Simulation summary

We ran r2SCAN on HSE06 geometries on a vacancy–carbon defect pair (VSi–CSi) in 3C-silicon carbide in F-43m, No. 216 (3C polytype, charge -1, spin 3/2, about Cs symmetry, nucleus: C with 1 C at 1.67 Å and 3 Si at 1.91 to 1.93 Å, 2.55 Å from the atom with the most spin) (remark: in a test radical the isotropic part was over 25% off the all-electron value) and found that its carbon-13 contact hyperfine coupling is 17.4 MHz and its ¹³C anisotropic hyperfine parameter b (A∥ = a + 2b) is 1.67 MHz. We ran HSE06 on substitutional tungsten (WC) in carbon (C) in Fd-3m, No. 227 (charge -1, spin 1/2, about D2d symmetry, nucleus: C with 4 C at 1.54 to 1.56 Å, 2.96 Å from the atom with the most spin, mean of 4 alike) and found that its carbon-13 contact hyperfine coupling is 2.65 MHz, its ¹³C anisotropic hyperfine parameter b (A∥ = a + 2b) is 0.72 MHz, its Voronoi atomic spin population ρ is 0.005 electrons and its p-projected spin magnetization within the atom's PAW sphere is -0.001 electrons.